Relaxed structures from a DFT study of Mg on Hf's site near the interface of monoclinic HfO2(001) on amorphous SiO2

They can include metastable forms and reference structures, such as a clean host or a free molecule. Learned potentials proposed many of the starting structures, and made any amorphous part.

A periodic cell (Hf49MgO178Si39, net moment 2 μB), relaxed in r2SCAN:
267
Lattice="11.4649 0 0 0.1224 11.5557 0 0 0 26.6217" pbc="T T T"
O 0.52 4.041 0.013
O 10.476 1.789 0.073
O 7.957 8.859 0.133
O 3.479 11.314 0.083
O 6 4.286 0.207
O 3.012 8.564 0.175
O 2.767 2.275 0.539
O 0.672 9.217 0.458
O 9.624 5.26 0.553
O 7.42 0.229 0.655
O 5.808 6.608 0.709
Hf 5.641 11.358 0.746
Mg 3.799 6.769 0.996
Hf 10.054 8.984 0.957
Hf 0.751 2.19 1.21
Hf 7.697 4.565 1.207
Hf 9.1 0.781 1.389
Hf 4.593 3.212 1.474
Hf 0.158 5.541 1.588
Hf 2.437 10.02 1.563
O 8.244 2.736 1.71
Hf 6.876 7.909 1.668
O 1.195 0.281 1.757
O 3.609 4.917 1.825
O 5.802 9.604 1.81
O 10.668 7.32 1.978
O 5.454 1.437 2.389
O 10.112 10.673 2.378
O 0.915 3.729 2.524
O 7.827 6.112 2.527
O 10.79 1.727 2.716
O 3.287 8.353 2.651
O 8.634 8.623 2.704
O 3.913 10.952 2.737
O 6.265 4.035 2.772
O 1.585 6.254 2.857
O 10.365 5.1 3.232
O 1.225 9.71 3.245
O 8.155 0.58 3.277
O 3.512 2.825 3.257
O 5.899 7.539 3.465
Hf 0.345 11.536 3.632
Hf 7.13 2.302 3.659
Hf 2.635 4.653 3.675
Hf 9.527 6.946 3.717
Hf 4.836 9.3 3.737
Hf 3.987 1.016 4.037
Hf 10.873 3.334 4.148
Hf 1.797 7.914 4.13
Hf 8.677 10.289 4.075
Hf 6.325 5.668 4.189
O 1.944 0.752 4.399
O 6.666 10.029 4.411
O 8.852 3.05 4.466
O 4.336 5.37 4.506
O 11.238 7.561 4.564
O 5.883 1.31 5.028
O 10.556 10.542 5.028
O 1.313 3.629 5.098
O 8.24 5.923 5.132
O 3.682 8.228 5.195
O 11.156 1.457 5.32
O 4.382 10.71 5.329
O 6.603 3.771 5.361
O 2.079 6.079 5.42
O 8.957 8.386 5.365
O 3.606 2.019 5.909
O 1.378 8.977 5.91
O 8.29 11.279 5.908
O 10.503 4.364 5.957
O 5.973 6.583 6.057
Hf 1.598 1.729 6.274
Hf 8.489 4.047 6.334
Hf 10.866 8.613 6.334
Hf 6.293 10.948 6.277
Hf 3.938 6.347 6.391
Hf 9.913 0.405 6.694
Hf 5.325 2.736 6.713
Hf 3.119 9.643 6.748
Hf 0.785 5.049 6.777
Hf 7.72 7.339 6.787
O 2.15 11.44 7.039
O 8.97 2.221 7.108
O 4.381 4.519 7.147
O 6.72 9.114 7.085
O 11.323 6.845 7.224
O 6.22 1.032 7.645
O 10.89 10.271 7.634
O 1.666 3.34 7.708
O 8.586 5.638 7.769
O 4.012 7.945 7.787
O 0.105 1.285 7.938
O 4.791 10.511 7.924
O 7.025 3.617 7.982
O 2.454 5.906 8.043
O 9.362 8.185 8.03
O 8.833 0.073 8.507
O 4.293 2.421 8.543
O 2.009 9.289 8.505
O 11.168 4.7 8.618
O 6.682 7.03 8.685
Hf 7.92 1.864 8.893
Hf 5.676 8.799 8.94
Hf 1.096 11.108 8.87
Hf 3.332 4.2 8.978
Hf 10.242 6.506 9.066
Hf 4.712 0.585 9.28
Hf 0.171 2.886 9.367
Hf 7.113 5.197 9.429
Hf 9.388 9.826 9.351
Hf 2.504 7.548 9.458
O 2.714 0.242 9.667
O 7.4 9.533 9.72
O 9.643 2.435 9.858
O 5.104 4.889 9.86
O 0.535 7.098 9.919
O 6.599 0.834 10.244
O 11.266 10.12 10.199
O 2.032 3.167 10.304
O 8.975 5.37 10.395
O 4.442 7.728 10.4
O 0.467 0.985 10.538
O 7.339 3.287 10.527
O 5.143 10.226 10.51
O 2.836 5.595 10.639
O 9.693 7.911 10.731
O 4.325 1.605 11.074
O 2.118 8.839 11.107
O 8.974 10.956 11.129
O 11.26 3.861 11.259
Hf 2.32 1.203 11.528
O 6.726 6.111 11.526
Hf 9.222 3.626 11.587
Hf 4.719 5.917 11.631
Hf 7.064 10.46 11.598
Hf 0.117 8.25 11.708
Hf 6.137 2.192 11.787
Hf 10.757 11.534 11.825
Hf 3.86 9.464 11.902
Hf 1.56 4.586 12.036
Hf 8.415 7.031 12.388
O 7.531 8.762 12.371
O 3.031 11.14 12.36
O 5.011 3.847 12.483
O 1.465 6.876 12.568
O 11.005 9.835 12.709
O 9.645 1.653 12.792
O 7.214 0.667 12.874
O 2.544 2.885 12.851
O 7.613 3.073 13.043
O 4.01 7.718 13.013
O 0.7 0.661 13.14
O 9.355 4.94 13.092
O 5.465 10.504 13.088
O 10.486 7.075 13.182
O 3.292 5.395 13.271
Si 4.003 3.097 13.545
O 4.777 1.589 13.619
Si 8.254 1.705 13.642
Si 2.717 6.886 13.591
O 0.48 4.781 13.663
Si 10.591 5.585 13.943
Si 5.034 0.038 14.247
O 1.6 9.826 14.263
O 8.063 6.951 14.373
Si 0.837 11.296 14.461
O 3.904 3.545 15.05
O 2.288 7.401 15.07
O 3.939 11.011 15.098
O 10.793 11.045 15.055
O 8.206 1.681 15.267
O 6.146 0.242 15.391
O 10.396 5.393 15.544
Si 1.591 8.796 15.53
O 8.935 9.157 15.552
O 1.536 0.422 15.704
Si 8.214 7.701 15.776
O 11.5 8.643 15.923
Si 10.342 9.794 15.998
Si 6.895 1.389 16.23
Si 2.898 11.115 16.313
O 5.998 2.741 16.43
O 6.762 7.889 16.443
Si 4.607 3.59 16.488
O 2.413 9.597 16.69
O 4.791 5.159 16.813
O 9.035 6.942 16.982
Si 10.248 5.882 17.076
O 3.516 2.967 17.493
O 10.253 10.331 17.505
O 3.404 0.315 17.584
O 0.155 6.59 17.563
O 4.549 7.724 17.65
O 7.218 0.795 17.699
Si 6.05 8.354 17.799
Si 4.19 6.162 17.942
O 6.268 9.946 17.885
O 2.61 5.981 18.118
O 9.995 4.73 18.233
Si 3.063 1.699 18.366
O 1.485 1.726 18.686
Si 7.026 11.109 18.721
Si 1.2 6.395 18.77
Si 10.064 10.599 19.073
O 6.595 7.764 19.226
O 4.94 5.714 19.302
O 8.462 10.684 19.363
O 10.721 0.404 19.452
O 1.365 7.763 19.598
O 3.964 1.763 19.69
Si 10.687 4.425 19.701
O 0.626 5.239 19.746
Si 0.367 1.503 19.843
O 10.759 9.406 19.933
O 5.972 11.454 19.896
O 11.008 2.875 19.986
Si 6.092 6.504 20.105
O 7.351 5.546 20.368
O 1.822 10.179 20.437
Si 0.754 8.949 20.484
Si 4.81 0.835 20.697
O 9.76 4.893 20.949
O 1.174 1.051 21.199
O 5.41 6.886 21.54
O 3.672 0.031 21.559
O 5.779 1.783 21.561
Si 8.297 5.067 21.584
Si 2.189 11.287 21.577
O 5.129 4.266 22.025
O 0.624 8.486 22.038
O 7.685 3.654 22.151
Si 6.181 3.083 22.399
Si 4.973 5.768 22.628
O 8.275 6.21 22.756
O 1.709 10.657 23.014
O 3.499 5.957 23.22
Si 0.82 9.326 23.408
O 6.03 2.604 23.947
O 5.96 5.843 23.906
O 10.83 9.708 23.987
Si 7.36 6.596 24.057
O 1.595 4.652 24.25
O 10.177 0.611 24.288
O 7.09 8.155 24.32
O 11.193 2.921 24.384
O 8.314 10.368 24.492
O 3.571 1.473 24.643
Si 3.058 5.192 24.584
O 1.521 8.44 24.562
O 10.609 5.422 24.737
Si 9.85 10.689 24.794
Si 4.793 2.535 24.96
O 4.043 3.967 24.961
Si 0.257 4.304 25.032
Si 11.091 1.551 25.183
Si 7.283 9.425 25.327
O 8.089 5.966 25.373
O 1.139 1.05 25.658
O 5.956 10.232 25.723
Si 9.649 6.163 25.795
O 3.082 6.19 25.852
Si 2.763 1.08 25.993
O 10.093 7.674 25.995
Si 1.578 8.172 26.156
O 5.261 1.982 26.43
O 10.011 10.727 26.412
O 1.09 6.668 26.618

A periodic cell (Hf49MgO178Si39, charge -1, net moment 1 μB), relaxed in r2SCAN:
267
Lattice="11.4649 0 0 0.1224 11.5557 0 0 0 26.6217" pbc="T T T"
O 0.474 4.028 0.008
O 3.415 11.265 0.035
O 10.429 1.801 0.06
O 5.968 4.141 0.135
O 1 6.664 0.058
O 7.838 8.839 0.089
O 3.088 8.413 0.204
O 2.741 2.255 0.514
O 9.553 5.312 0.552
O 0.663 9.37 0.62
O 7.351 0.222 0.7
Hf 5.581 11.311 0.742
O 6.047 6.415 0.761
Mg 4.052 6.631 0.872
Hf 10.254 9.013 0.94
Hf 0.713 2.2 1.209
Hf 7.614 4.647 1.195
Hf 9.049 0.791 1.383
Hf 4.55 3.166 1.457
Hf 2.347 9.946 1.49
Hf 0.16 5.597 1.56
O 8.184 2.779 1.7
Hf 6.959 7.918 1.681
O 1.199 0.323 1.781
O 3.591 4.912 1.753
O 5.762 9.538 1.761
O 10.631 7.326 2.022
O 5.438 1.464 2.38
O 10.087 10.707 2.398
O 0.91 3.744 2.51
O 7.85 6.106 2.616
O 10.753 1.758 2.708
O 3.235 8.396 2.679
O 3.948 10.979 2.684
O 6.21 4.074 2.754
O 8.61 8.635 2.752
O 1.566 6.26 2.887
O 3.479 2.829 3.239
O 8.13 0.608 3.287
O 10.37 5.118 3.266
O 1.225 9.745 3.301
O 5.85 7.528 3.427
Hf 7.113 2.338 3.628
Hf 0.338 11.55 3.618
Hf 2.611 4.664 3.655
Hf 9.52 6.949 3.74
Hf 4.803 9.305 3.691
Hf 3.975 1.01 4.01
Hf 10.859 3.358 4.128
Hf 1.787 7.931 4.136
Hf 8.669 10.307 4.065
Hf 6.313 5.688 4.187
O 1.939 0.767 4.406
O 6.648 10.04 4.392
O 8.835 3.073 4.465
O 4.314 5.378 4.495
O 11.234 7.578 4.589
O 5.867 1.319 5.015
O 10.542 10.549 5.042
O 1.304 3.644 5.09
O 8.227 5.93 5.179
O 3.677 8.231 5.202
O 11.146 1.465 5.319
O 4.357 10.717 5.312
O 6.586 3.781 5.353
O 2.067 6.084 5.437
O 8.945 8.394 5.393
O 3.596 2.033 5.904
O 1.373 8.977 5.942
O 8.274 11.288 5.913
O 10.495 4.36 5.975
O 5.958 6.604 6.055
Hf 6.279 10.955 6.246
Hf 1.591 1.737 6.257
Hf 8.479 4.056 6.325
Hf 10.857 8.623 6.338
Hf 3.927 6.356 6.379
Hf 9.906 0.41 6.681
Hf 5.313 2.739 6.692
Hf 3.116 9.65 6.738
Hf 0.776 5.055 6.77
Hf 7.713 7.343 6.792
O 2.14 11.448 7.041
O 8.959 2.222 7.106
O 4.375 4.526 7.145
O 6.709 9.123 7.086
O 11.311 6.848 7.238
O 6.212 1.04 7.638
O 10.883 10.283 7.646
O 1.659 3.351 7.707
O 8.582 5.642 7.796
O 4.005 7.952 7.792
O 0.096 1.294 7.939
O 4.783 10.521 7.918
O 7.017 3.626 7.979
O 9.356 8.192 8.047
O 2.449 5.914 8.052
O 8.827 0.079 8.512
O 4.286 2.424 8.538
O 2.012 9.3 8.518
O 11.162 4.705 8.633
O 6.668 7.032 8.694
Hf 7.914 1.869 8.878
Hf 5.671 8.807 8.927
Hf 1.09 11.114 8.861
Hf 3.327 4.203 8.965
Hf 10.24 6.509 9.066
Hf 4.712 0.591 9.264
Hf 9.388 9.837 9.345
Hf 0.168 2.888 9.357
Hf 7.11 5.199 9.424
Hf 2.502 7.553 9.449
O 2.713 0.245 9.665
O 7.4 9.532 9.722
O 9.638 2.442 9.858
O 5.1 4.888 9.862
O 0.535 7.103 9.926
O 6.597 0.832 10.24
O 11.265 10.119 10.205
O 2.027 3.166 10.3
O 8.965 5.384 10.424
O 4.435 7.729 10.404
O 0.463 0.985 10.54
O 7.334 3.289 10.525
O 5.14 10.226 10.507
O 2.833 5.591 10.644
O 9.695 7.91 10.743
O 4.325 1.61 11.067
O 2.115 8.84 11.117
O 8.973 10.952 11.137
O 11.259 3.861 11.264
Hf 2.323 1.198 11.513
O 6.719 6.111 11.535
Hf 9.221 3.625 11.582
Hf 4.716 5.916 11.625
Hf 7.066 10.447 11.592
Hf 0.122 8.248 11.71
Hf 6.137 2.188 11.777
Hf 10.758 11.525 11.825
Hf 3.859 9.459 11.895
Hf 1.56 4.58 12.027
Hf 8.427 7.019 12.364
O 7.538 8.75 12.373
O 3.037 11.141 12.362
O 5.012 3.839 12.494
O 1.47 6.877 12.579
O 11.011 9.832 12.72
O 9.644 1.642 12.798
O 2.539 2.876 12.839
O 7.209 0.66 12.875
O 7.611 3.067 13.039
O 4.013 7.718 13.019
O 0.698 0.654 13.147
O 9.367 4.916 13.109
O 5.468 10.486 13.089
O 10.496 7.059 13.179
O 3.298 5.388 13.28
Si 3.996 3.078 13.536
O 4.777 1.574 13.608
Si 8.25 1.699 13.636
Si 2.724 6.88 13.594
O 0.496 4.774 13.669
Si 10.603 5.573 13.945
Si 5.034 0.028 14.236
O 1.607 9.819 14.271
O 8.095 6.929 14.362
Si 0.838 11.287 14.462
O 3.857 3.477 15.054
O 2.306 7.396 15.08
O 3.94 11.007 15.096
O 10.8 11.03 15.073
O 8.197 1.679 15.265
O 6.139 0.236 15.39
Si 1.607 8.789 15.536
O 10.427 5.387 15.555
O 8.953 9.133 15.572
O 1.537 0.416 15.709
Si 8.234 7.671 15.764
O 11.518 8.626 15.936
Si 10.359 9.775 16.011
Si 6.886 1.386 16.224
Si 2.905 11.116 16.312
O 5.987 2.739 16.425
O 6.768 7.858 16.403
Si 4.587 3.577 16.475
O 4.742 5.163 16.734
O 2.425 9.597 16.698
O 9.034 6.908 16.987
Si 10.261 5.864 17.087
O 3.529 2.976 17.53
O 10.277 10.311 17.521
O 3.419 0.32 17.579
O 0.153 6.588 17.597
O 4.569 7.716 17.64
O 7.209 0.789 17.695
Si 6.081 8.324 17.769
Si 4.196 6.152 17.902
O 6.315 9.912 17.864
O 2.62 6 18.136
O 10.02 4.701 18.242
Si 3.09 1.691 18.389
O 1.518 1.707 18.732
Si 7.041 11.089 18.708
Si 1.207 6.386 18.797
Si 10.083 10.585 19.086
O 4.999 5.648 19.211
O 6.654 7.703 19.17
O 8.479 10.688 19.36
O 10.75 0.382 19.471
O 4.006 1.74 19.704
Si 10.711 4.396 19.714
O 1.351 7.736 19.654
O 0.655 5.202 19.751
Si 0.395 1.475 19.883
O 5.97 11.396 19.878
O 11.031 2.848 20.014
Si 6.142 6.434 20.03
O 10.758 9.39 19.956
O 7.384 5.461 20.312
Si 0.743 8.93 20.534
O 1.826 10.147 20.475
Si 4.841 0.791 20.702
O 9.786 4.875 20.959
O 1.193 1.012 21.241
O 5.43 6.829 21.444
O 5.848 1.707 21.558
Si 8.308 5.033 21.571
Si 2.214 11.245 21.619
O 3.819 11.553 21.564
O 5.196 4.202 21.923
O 0.588 8.488 22.086
O 7.725 3.614 22.161
Si 6.22 3.029 22.384
Si 4.983 5.699 22.514
O 8.222 6.214 22.696
O 3.463 5.801 23
O 1.777 10.599 23.057
Si 0.875 9.277 23.48
O 5.909 5.831 23.833
O 5.987 2.592 23.928
Si 7.311 6.602 24.008
O 10.936 9.711 24.128
O 10.149 0.603 24.277
O 1.562 4.71 24.268
O 6.998 8.155 24.265
O 11.171 2.938 24.372
O 8.338 10.293 24.443
Si 3.072 5.184 24.45
O 1.636 8.303 24.517
O 3.516 1.468 24.62
O 10.58 5.45 24.748
Si 9.845 10.678 24.818
Si 4.745 2.517 24.943
O 4.004 3.964 24.934
Si 0.221 4.324 25.043
Si 11.047 1.564 25.175
O 8.063 5.968 25.297
Si 7.241 9.419 25.293
O 3.216 6.371 25.54
O 1.091 1.048 25.641
O 5.933 10.286 25.655
Si 9.604 6.209 25.791
Si 2.066 7.579 25.9
Si 2.712 1.053 25.976
O 10.003 7.727 25.991
O 5.208 1.94 26.402
O 9.919 10.775 26.433

A periodic cell (Hf49MgO178Si39, net moment 2 μB), relaxed in r2SCAN:
267
Lattice="11.4649 0 0 0.1224 11.5557 0 0 0 26.6217" pbc="T T T"
O 0.473 4.034 0.008
O 3.4 11.264 0.014
O 10.428 1.811 0.06
O 5.976 4.089 0.129
O 1.007 6.656 0.086
O 7.836 8.837 0.077
O 3.173 8.331 0.35
O 2.737 2.245 0.517
O 9.547 5.323 0.551
O 0.714 9.328 0.582
O 7.368 0.227 0.67
Mg 4.189 6.425 0.694
O 6.145 6.367 0.71
Hf 5.612 11.315 0.696
Hf 10.278 9.01 0.935
Hf 0.707 2.218 1.202
Hf 7.616 4.643 1.194
Hf 9.06 0.791 1.384
Hf 4.553 3.125 1.464
Hf 2.313 10.05 1.494
Hf 0.139 5.588 1.573
O 8.19 2.768 1.702
O 3.604 4.881 1.735
Hf 6.965 7.917 1.665
O 1.181 0.329 1.785
O 5.771 9.555 1.75
O 10.643 7.342 2.043
O 5.433 1.435 2.379
O 10.105 10.694 2.406
O 0.899 3.75 2.509
O 7.841 6.105 2.624
O 3.162 8.438 2.596
O 10.753 1.759 2.71
O 6.209 4.061 2.75
O 8.593 8.632 2.747
O 3.924 10.962 2.71
O 1.568 6.253 2.882
O 3.471 2.817 3.236
O 8.128 0.594 3.276
O 10.355 5.121 3.266
O 1.239 9.758 3.315
O 5.793 7.509 3.36
Hf 7.12 2.333 3.632
Hf 0.196 0.021 3.651
Hf 2.608 4.654 3.652
Hf 9.492 6.948 3.747
Hf 4.856 9.332 3.686
Hf 3.972 1.01 4.027
Hf 10.851 3.363 4.14
Hf 1.706 7.906 4.149
Hf 8.676 10.302 4.069
Hf 6.302 5.683 4.182
O 1.933 0.768 4.407
O 6.644 10.024 4.389
O 8.83 3.066 4.47
O 4.304 5.365 4.487
O 11.207 7.561 4.612
O 5.868 1.325 5.015
O 10.542 10.55 5.046
O 1.301 3.647 5.086
O 3.63 8.257 5.096
O 8.213 5.934 5.181
O 11.14 1.467 5.32
O 4.374 10.719 5.314
O 6.581 3.792 5.35
O 2.054 6.092 5.43
O 8.934 8.399 5.388
O 3.592 2.032 5.904
O 8.269 11.288 5.902
O 10.488 4.364 5.973
O 5.937 6.643 6.015
O 1.35 8.954 5.95
Hf 1.586 1.743 6.27
Hf 8.47 4.058 6.338
Hf 6.274 10.966 6.27
Hf 3.916 6.353 6.367
Hf 10.83 8.623 6.369
Hf 9.893 0.415 6.698
Hf 5.311 2.748 6.698
Hf 3.098 9.658 6.716
Hf 0.766 5.058 6.782
Hf 7.695 7.346 6.798
O 2.128 11.446 7.029
O 8.953 2.227 7.109
O 4.373 4.542 7.137
O 6.708 9.134 7.083
O 11.303 6.85 7.246
O 6.205 1.043 7.636
O 1.652 3.353 7.703
O 3.996 7.966 7.734
O 10.872 10.283 7.652
O 8.571 5.645 7.795
O 0.092 1.294 7.939
O 4.772 10.527 7.912
O 7.008 3.627 7.979
O 2.444 5.918 8.044
O 9.344 8.193 8.043
O 8.813 0.08 8.51
O 4.281 2.435 8.532
O 2.014 9.308 8.508
O 11.156 4.706 8.632
O 6.645 7.031 8.672
Hf 7.907 1.875 8.892
Hf 5.656 8.815 8.924
Hf 1.085 11.116 8.87
Hf 3.321 4.211 8.973
Hf 10.23 6.511 9.079
Hf 4.7 0.599 9.269
Hf 0.159 2.89 9.368
Hf 7.1 5.205 9.436
Hf 2.487 7.56 9.444
Hf 9.376 9.836 9.36
O 2.703 0.258 9.658
O 7.385 9.529 9.72
O 9.631 2.443 9.86
O 5.093 4.889 9.858
O 0.528 7.102 9.928
O 6.588 0.838 10.238
O 11.26 10.126 10.207
O 2.023 3.173 10.298
O 8.962 5.387 10.425
O 4.422 7.736 10.372
O 0.457 0.99 10.545
O 7.329 3.295 10.527
O 5.129 10.234 10.501
O 2.827 5.6 10.64
O 9.688 7.921 10.734
O 4.315 1.615 11.063
O 2.107 8.841 11.109
O 8.964 10.956 11.134
O 11.252 3.861 11.265
Hf 2.313 1.206 11.522
O 6.711 6.118 11.519
Hf 9.215 3.627 11.595
Hf 4.707 5.916 11.627
Hf 7.055 10.453 11.596
Hf 0.116 8.253 11.717
Hf 6.128 2.191 11.783
Hf 10.751 11.531 11.834
Hf 3.852 9.464 11.891
Hf 1.554 4.587 12.033
Hf 8.418 7.025 12.373
O 7.53 8.756 12.371
O 3.023 11.142 12.35
O 5.005 3.845 12.489
O 1.468 6.884 12.585
O 10.994 9.833 12.723
O 9.635 1.649 12.796
O 2.534 2.882 12.841
O 7.203 0.664 12.874
O 7.602 3.07 13.041
O 4.019 7.707 12.989
O 9.362 4.916 13.118
O 5.458 10.496 13.083
O 0.685 0.651 13.156
O 10.488 7.059 13.165
O 3.293 5.387 13.276
Si 3.992 3.087 13.541
O 4.771 1.58 13.602
Si 8.242 1.703 13.642
Si 2.73 6.882 13.592
O 0.488 4.777 13.666
Si 10.599 5.58 13.95
Si 5.031 0.035 14.24
O 1.609 9.822 14.267
O 8.092 6.934 14.36
Si 0.836 11.286 14.476
O 3.865 3.486 15.058
O 2.337 7.404 15.077
O 3.938 11.005 15.091
O 10.808 11.014 15.104
O 8.196 1.684 15.267
O 6.136 0.246 15.39
Si 1.618 8.789 15.531
O 10.445 5.415 15.56
O 8.962 9.121 15.594
O 1.543 0.424 15.709
Si 8.224 7.666 15.772
O 11.529 8.594 15.909
Si 10.376 9.745 16.032
Si 6.887 1.39 16.232
Si 2.908 11.12 16.314
O 5.989 2.744 16.435
O 6.751 7.866 16.388
Si 4.59 3.585 16.483
O 4.737 5.173 16.742
O 2.421 9.603 16.697
O 9.001 6.882 16.994
Si 10.252 5.867 17.099
O 3.53 2.98 17.534
O 3.432 0.322 17.576
O 0.115 6.621 17.643
O 4.56 7.728 17.64
O 10.33 10.233 17.559
O 7.221 0.785 17.696
Si 6.075 8.329 17.762
Si 4.178 6.166 17.9
O 6.322 9.914 17.865
O 2.599 6.026 18.119
O 10.027 4.678 18.229
Si 3.102 1.691 18.391
O 1.532 1.7 18.74
Si 7.06 11.082 18.709
Si 1.194 6.388 18.815
Si 10.107 10.552 19.113
O 4.967 5.662 19.22
O 6.657 7.695 19.154
O 8.499 10.672 19.355
O 10.774 0.357 19.472
O 4.027 1.735 19.7
Si 10.716 4.374 19.701
O 0.663 5.173 19.743
O 1.348 7.71 19.715
Si 0.406 1.462 19.885
O 5.997 11.393 19.886
O 11.028 2.827 20.014
Si 6.138 6.431 20.014
O 10.768 9.383 20.037
O 7.371 5.442 20.289
O 1.845 10.129 20.515
Si 0.76 8.915 20.593
Si 4.86 0.787 20.699
O 9.785 4.866 20.939
O 1.205 1.007 21.248
O 5.449 6.834 21.441
Si 8.307 5.027 21.541
O 3.717 0.001 21.57
O 5.859 1.706 21.565
Si 2.236 11.252 21.63
O 5.193 4.203 21.924
O 7.727 3.618 22.158
O 0.651 8.482 22.159
Si 6.224 3.033 22.377
Si 4.992 5.704 22.501
O 8.222 6.216 22.662
O 3.47 5.814 22.991
O 1.812 10.631 23.091
Si 0.933 9.307 23.53
O 5.91 5.838 23.83
O 5.987 2.61 23.93
Si 7.322 6.601 23.974
O 7.013 8.155 24.242
O 10.984 9.717 24.175
O 10.149 0.605 24.28
O 1.566 4.718 24.268
O 11.166 2.95 24.371
Si 3.072 5.196 24.431
O 8.367 10.285 24.445
O 3.508 1.494 24.609
O 1.724 8.394 24.62
O 10.6 5.471 24.753
Si 9.869 10.679 24.828
Si 4.745 2.536 24.935
O 4.004 3.988 24.955
Si 0.223 4.331 25.039
Si 11.042 1.575 25.17
O 8.08 5.971 25.263
Si 7.258 9.41 25.269
O 3.214 6.393 25.529
O 1.085 1.058 25.642
O 5.944 10.279 25.627
Si 9.603 6.213 25.783
Si 2.707 1.064 25.958
Si 2.069 7.589 25.978
O 10.012 7.729 26.006
O 5.2 1.921 26.39
O 9.941 10.776 26.447
